Task: estimate the HSE06 result for CsSnSe3 in P-1.
Answer: computed minimum direct band gap 2.14 eV, computed energy gap including spin-orbit interaction 1.89 eV and computed direct band gap with SOC 2.10 eV

Q: What does r2SCAN give for cubic magnesium nitride?
A: The stiffness matrix element C11 is 218 GPa, the stiffness matrix element C12 is 69.8 GPa and the stiffness matrix element C44 is 94.3 GPa.